Compound & Symmetry & Case & Method & Remark & log10 of the vacancy-to-host-atom ratio at which half of the sulfur is trapped at 100 °C & log10 of the vacancy-to-host-atom ratio at which half of the sulfur is trapped at 400 °C & log10 of the vacancy-to-host-atom ratio at which half of the sulfur is trapped at 800 °C \\
\hline
iridium(IV) oxide (IrO$_{2}$) & #136 & bound S–vacancy pair, with the vacancy on the Ir site, & PBEsol on rescaled r2SCAN geometries & not checked against measurements & -64.4 & -36.0 & -22.9 \\
TaC & Fm-3m & S trapped at a vacancy of C & PBEsol on rescaled r2SCAN geometries & not checked against measurements; the small cell strains the interstitial, raising its energy & -78.1 & -43.0 & -26.7 \\